Crystal, Symmetry, Case, Theory, Remark, ΔE_sub [eV]
α-Mg₂C₃, -, "Mg-site Pb, 1 in 16", HSE06, -, 3.61
SrMg2In9, P4/mmm, "Li substituting for Mg, 1 in 8", r2SCAN, doubtful, -0.47
Nb₃S₄, P6₃/m, "Nb-site vanadium, 1 in 12", TM, doubtful: it includes the strain energy of another functional's geometry, 0.44
Ti₄HfTe₁₀, P-3m1, "Te-site As (site 5 of 5), 1 in 30", optB88-vdW, doubtful: it includes the strain energy of another functional's geometry, 0.71
AlCrZnS₄, Imma, "Al-site Pb, 1 in 4", HSE06, -, 3.70
AuBaSbTe₃, P2₁/m, "Te-site As (next to 1 Au and 2 Sb), 1 in 12", r2SCAN+SOC, -, 0.55
Hf₂Ge₃SiN₈, Cm, "Ge-site Sb (3-fold site), 1 in 6", AM05, doubtful: it includes the strain energy of another functional's geometry, 2.01
AuYCaSeTe₂, Cmcm, "Au-site Mg, 1 in 6", HSE06, doubtful: it includes the strain energy of another functional's geometry, -0.60
A15 SnMo₃, Pm-3n, "Sn-site Ti, 1 in 8", PBEsol, -, -0.38
Ag₂HPS₄, P1, "P-site Si, 1 in 4", HSE06, doubtful: it includes the strain energy of another functional's geometry, -0.06
TiMo2, I4/mmm, "Hf substituting for Ti, 1 in 9", N12, doubtful: it includes the strain energy of another functional's geometry, 0.16
LaCuO3, R-3c, "Hf substituting for Cu, 1 in 8", r2SCAN, doubtful, -8.25
AuZr₂Ge₂, P4/mbm, "Zr-site Hf, 1 in 12", PBEsol, -, 0.41
Ga₃ZnHf₃, C2/m, "Ga-site Cd (next to 1 Ga, 5 Hf and 3 Zn), 1 in 18", SevenNet-0 (machine-learned potential), -, 0.86
Sc4BiTe3, I4/mmm, "Mn substituting for Bi, 1 in 4", PET-OMat-S (machine-learned potential), -, 1.25
Zr2BiAs, P63/mmc, "Pb substituting for Bi, 1 in 8", HSE06, -, 0.77
TaSr₂N₃, C2/c, "N-site Se (site 1 of 4), 1 in 12", HSE06, -, 1.52
6H-BaFeO3, P63/mmc, "Co substituting for Fe (site 2 of 2), 1 in 6", PBEsol, -, 1.21
Cd₃Mg₂S₃Te₂, Cm, "S-site Bi (site 2 of 3), 1 in 9", PBEsol, -, 2.53
CoHfSi, Pnma, "Co-site Bi, 1 in 8", optB88-vdW, doubtful: it includes the strain energy of another functional's geometry, 4.70
La₄P₃Sb, Pmmm, "P-site C (site 2 of 2), 1 in 12", BEEF-vdW, doubtful: it includes the strain energy of another functional's geometry, 4.70
AuPd₂, I4/mmm, "Au-site Ga, 1 in 9", r2SCAN, doubtful, -1.39
WNbTa₂Si₈, P2/m, "Ta-site Hf (site 2 of 2), 1 in 8", HSE06, doubtful: it includes the strain energy of another functional's geometry, 0.65
InTi₃N, R-3m, "N-site Se, 1 in 7", LDA, doubtful: it includes the strain energy of another functional's geometry, 4.38
GdCsS₂, R-3m, "Cs-site Ba, 1 in 7", PBEsol, -, -0.43
MnTa₃, Pm-3n, "Ta-site W, 1 in 24", r2SCAN, -, -0.04
ScNbPd14, P4/mmm, "Li substituting for Pd (site 2 of 5), 1 in 28", HSE06, -, -1.23
InAsS3, Pnma, "Sb substituting for As, 1 in 8", rVV10, -, -0.55
MoNb₂CN₂, P3m1, "Nb-site Sb (next to 3 C and 3 N), 1 in 8", HSE06, -, 5.59
ilmenite SnCdO₃, -, "O-site N, 1 in 24", HSE06, doubtful: it includes the strain energy of another functional's geometry, 4.85
Al₈CuCoRu₆, P4/mmm, "Co-site Fe, 1 in 4", r2SCAN, doubtful, 0.03
TiGeO₄, P2₁2₁2, "Ge-site Sb, 1 in 8", r2SCAN+D3(BJ)+SOC, -, 1.60